DFT results

Within r2SCAN+rVV10 with HSE06 band edges, P63/mmc V2AlC(0001) on F-43m NbRuSb(110) (remark: this method failed a lab check: a barrier's change between two metals on one substrate) is found to have an electron Schottky barrier of 0.36 eV and a hole Schottky barrier of 0.64 eV.
Ti2N on AlGaAs2(001) was studied in r2SCAN with HSE06 band edges (remark: this method failed its lab check), where its electron Schottky barrier equals 0.89 eV and its hole Schottky barrier equals 0.85 eV.
Pb on GaN(10-10) was studied in r2SCAN with HSE06 band edges (remark: this method failed its lab check), where its electron Schottky barrier equals 1.12 eV and its hole Schottky barrier equals 2.03 eV. Measurements on Pb on GaN find a Schottky barrier for electrons of 0.73 eV ((0001) face, laterally homogeneous, extrapolated to n=1, I/V).
P substituting for Ge at the TiGe2(010)/Ge(001) interface (1.24×10¹⁴ per cm²) was studied in r²SCAN (remark: the Fermi level reaches a band edge; an idealized interface; this method failed its lab check), where its electron barrier height equals 0.31 eV and its p-type Schottky barrier height equals 0.04 eV.